DFT results

| Crystal | System | Method | Remark | Result |
|---|---|---|---|---|
| amorphous 2:3:1 indium-gallium-zinc oxide | In atom (neighbours O at 2.08, 2.11, 2.12, 2.13 and 2.20 Å; nearest metal Zn at 3.06 Å; 3.22 Å from the defect) at an O vacancy (charge +1; the missing O was bonded to 1 In and 2 Ga; nearest metals Ga at 1.9 Å, In at 2.6 Å, Ga at 2.8 Å, In at 3.2 Å and Ga at 3.5 Å) | LAK on r2SCAN geometries | not checked against measurements; a learned potential made the glass; it may ionize in a larger cell; the isotropic part lacks core polarization; this form is never the stable one in HSE06 | ¹¹⁵In Fermi contact hyperfine coupling 111 MHz; ¹¹⁵In hyperfine interaction along the principal axis of weakest coupling 111 MHz; second-strongest principal hyperfine coupling to the indium-115 nucleus 111 MHz; largest-magnitude principal value of the ¹¹⁵In hyperfine tensor 112 MHz |
| Ca-Zr co-doped wurtzite GaN with 8.33% Ca and 8.33% Zr on the cation sites | (0001) film, -2% biaxial strain, one Ga$_{40}$Ca$_{4}$Zr$_{4}$N$_{48}$ SQS, single-domain | r2SCAN+rVV10 | not checked against measurements | piezoelectric coefficient e$_{33}$ 0.75 C/m2; piezoelectric coefficient e$_{31}$ -0.62 C/m2; piezoelectric coefficient e$_{15}$ -0.47 C/m2; e31,f piezoelectric coefficient of a substrate-clamped film -0.88 C/m2 |